First-principles data

Formula, Case, Method, Remark, Result
a free-standing (101) film of 8 cation layers cut from polar orthorhombic (Pca21) HfO2, "polar axis c, with 3 × (O replaced by NH) on each face per 36 Å² cell", one-shot HSE06 on r2SCAN+rVV10 orbitals and geometries, not checked against measurements; it may have no barrier to the lower form; sensitive to the arrangement of H; only metastable, "change in ionisation energy from the bare film (from the bulk band edge, mean of both faces) -0.88 eV"
Si–O bond-breaking reaction between the F⁻ ion and Si(OH)2F-OH under aqueous conditions, "with 3 extra explicit water molecules and 1 M etchant, via an associative route", DLPNO-CCSD(T)/CBS//B3LYP-D4 plus ωB97M-V/SMD solvation, this method missed its lab check, "Gibbs energy barrier at 25 °C (largest rise from the reactants or any minimum reached first) 79.4 kJ/mol; log10 of the Eyring rate per bond in s⁻¹ (25 °C, 1 mol/L of etchant) -1.1"